Pt5Ag (space group P4/mmm), (110) surface, 5.9 Å film | MS-PBEl | density of states within about 0.2 eV of the Fermi level 1.520 states/eV per atom